{"formula": "Al8NP7", "sg": "P-4m2", "xc": "DFT (PBEsol)", "lowest zone-center optical phonon frequency (negative if imaginary) [cm-1]": 119.0}
{"formula": "Pb5ZnSe6", "sg": "C2/m, No. 12", "xc": "hybrid DFT (HSE06)", "density [g/cm³]": 7.849, "average distance from each atom to its closest neighbor [Å]": 2.852, "lattice constant a [Å]": 7.454, "b lattice parameter [Å]": 12.72, "lattice parameter c [Å]": 7.468, "angle between the a and c axes of the conventional cell [deg]": 109.7}